Calculated properties

Q: What does r²SCAN give for Sc<sub>8</sub>P<sub>3</sub>Se<sub>4</sub>S in R-3m, rhombohedral?
A: The imaginary dielectric function ε<sub>2</sub> (interband only) at 3 eV is 6.2 and the imaginary dielectric function ε<sub>2</sub> (interband only) at 5 eV is 9.4.